Simulation summary

We ran HSE06 on an Al dopant on a Sn site in tetragonal rutile O2Sn (charge 0, spin 1/2, about C2v symmetry, nucleus: Sn with 6 O at 2.06 to 2.11 Å, 4.8 Å from the atom with the most spin) (remark: the isotropic part lacks core polarization) and found that its smallest-magnitude ¹¹⁹Sn A-tensor principal component is 9.88 MHz, its intermediate-magnitude principal value of the ¹¹⁹Sn hyperfine tensor is 9.91 MHz and its A(¹¹⁹Sn) principal value (largest in magnitude) is 11.1 MHz.